With DFT-r2SCAN, we obtain for an Ar interstitial in HfZrO<sub>4</sub> in P2<sub>1</sub>, no. 4 (chemically ordered alloy) (remark: the guest may have taken a host atom's site) a nearest-neighbour Ar–Hf distance, charge state +2 of 2.44 Å.